| crystal | space group | system | method | result |
|---|---|---|---|---|
| Sr2MgAs2 | Cmc2_1, #36 | - | r2SCAN+rVV10 | formation energy -1.28 eV/atom |
| ScRhF6 | R-3, #148 | negative charge carriers (e⁻) | HSE06 + spin-orbit coupling | 900 K Seebeck coefficient when doped to 1e+18 carriers per cubic centimeter -833 μV/K; 900 K Seebeck coefficient when doped to 1e+19 carriers per cubic centimeter -635 μV/K; 900 K Seebeck coefficient when doped to 1e+20 carriers per cubic centimeter -436 μV/K; 900 K Seebeck coefficient when doped to 1e+21 carriers per cubic centimeter -237 μV/K |